Computed values

Y2CrFeIn (Pmma), 2 + 2 superlattice; DFT-r2SCAN; average distance between Cr and its 2 nearest neighbours 2.110 Å